first transition state in the aqueous cleavage of the Zn-O bond of Zn(OH)(H2O)2-OIn(OH)2(H2O) (a cluster model of an oxide of In, Ga, Zn or Sn, such as IGZO or ITO) by HF, 3 further explicit waters, etchant at 1 mol/L, a path on which the metal first binds the new group; at this point: Zn-F forms
functional: B3LYP-D4/C-PCM
attack angle relative to the bond to the leaving group: 82 °